DFT results

Within PBEsol on HSE06 geometries, $\mathrm{Ru_{Al}}$ in AlN (charge -2, spin 3/2, about C3v symmetry, nucleus: Ru with 4 N at 2.16 to 2.21 Å, part of the defect and with the most spin) (remark: transition-metal guests' couplings missed their lab check; the orbital term is left out, and may be large) is found to have an isotropic ¹⁰¹Ru hyperfine coupling a of 25.7 MHz and an axial ¹⁰¹Ru hyperfine coupling b (A∥ = a + 2b) of -2.82 MHz.